Simulation summary

## cubic Y2O3 (Ia-3), N on O's site next to a vacancy of Y, charge 0, spin 1, on the Y site with 6 O at a mean 2.28 Å, about C1 symmetry, nucleus: N with 1 O at 1.26 Å and 2 Y at 2.70 to 2.75 Å, part of the defect and with the most spin
r2SCAN on HSE06 geometries results
remark: in a test radical the isotropic part was over 25% off the all-electron value
a_iso(¹⁴N): 39.1 MHz
dipolar hyperfine coupling T of ¹⁴N (A∥ = A_iso + 2T): -18.5 MHz

## h-boron nitride (P6₃/mmc), nitrogen on the boron site, net magnetization 0 μB (q = 0), 1 μB (q = -1)
r2SCAN results
remark: the same atoms are lower as another defect; one vibration describes it poorly; from an extrapolated curve; such values missed their lab check
Huang–Rhys factor for lattice relaxation after the charge-state change 0 → -1, evaluated in charge state -1: 52

## SiCl3CH3 adsorbed on Ni/Si-terminated NiSi(010) (axes b < a < c)
r2SCAN+rVV10//rev-vdW-DF2 results
remark: the same calculation in rev-vdW-DF2 missed its lab check
ΔE_ads (negative for stable adsorption): -0.49 eV
formation energy relative to CH₄(g), SiH₄(g), HCl(g) and H₂(g): -2.98 eV

## amorphous In-Ga-Zn oxide (In:Ga:Zn = 5:1:6), In atom (bonded to 6 O at 2.10 to 2.25 Å), defect-free, quenched sample 6
LAK on r2SCAN geometries results
remark: such values missed their lab check, which had only other elements; a learned potential made the glass; the sign means little, as η is near 1
¹¹⁵In C_Q: -138 MHz